Calculated properties

formula; system; functional; remark; result
*NO → *N + *O on the mixed N/Ti-terminated TiN(100) surface; -; harmonic transition-state theory on optB88-vdW//rev-vdW-DF2; the same calculation in rev-vdW-DF2 missed its lab check on barriers; "lg(k_fwd/s⁻¹) at 200 °C 3.2; lg(k_fwd/s⁻¹) at 300 °C 4.9; lg(k_fwd/s⁻¹) at 400 °C 6.1; common logarithm of the rate constant of the back reaction in s⁻¹ per site, at 300 °C and unit coverages -5.0"
formation of CCH2CHC* and CCHCHC* from CCHCH2CCCHCHC* on ruthenium (0001) precovered with CN at an areal density of 2.0 × 10¹⁴ cm⁻²; 1.02 nm² cell; harmonic transition-state theory on rev-vdW-DF2; "this method missed its lab check on clean surfaces' barriers; close to its periodic image, so may depend on the cell's size"; "lg(k_fwd/s⁻¹) at 200 °C 4.4; lg(k_fwd/s⁻¹) at 300 °C 5.9; lg(k_fwd/s⁻¹) at 400 °C 7.0; common logarithm of the rate constant of the back reaction in s⁻¹ per site, at 300 °C and unit coverages 1.5"
the reaction Al(N(CH3)2)2F* → Al(N(CH3)2)F* + N(CH3)2* on Al/Co-terminated CoAl(110); -; harmonic transition-state theory on r2SCAN+rVV10//rev-vdW-DF2; "the same calculation in rev-vdW-DF2 missed its lab check on barriers; the barrier may be far too high, as the path may not begin at the reactant's lowest pose; the slab's lower magnetic state isn't used"; "lg(k_fwd/s⁻¹) at 200 °C 10.0; lg(k_fwd/s⁻¹) at 300 °C 10.4; lg(k_fwd/s⁻¹) at 400 °C 10.7; common logarithm of the rate constant of the back reaction in s⁻¹ per site, at 300 °C and unit coverages 8.7; log10 of the reactive uptake coefficient per gas-surface collision at T = 300 °C 0.0"
the reaction C2H2* → 2 CH* on Rh(111) precovered with 15.9 Zn per nm²; 1.01 nm² cell; harmonic transition-state theory on optB88-vdW//rev-vdW-DF2; "the same calculation in rev-vdW-DF2 missed its lab check on clean surfaces' barriers; the saddle has no imaginary mode on a rigid slab"; "lg(k_fwd/s⁻¹) at 200 °C -11.1; lg(k_fwd/s⁻¹) at 300 °C -6.9; lg(k_fwd/s⁻¹) at 400 °C -4.0; common logarithm of the rate constant of the back reaction in s⁻¹ per site, at 300 °C and unit coverages 10.2; log10 of the reactive uptake coefficient per gas-surface collision at T = 300 °C -18.6"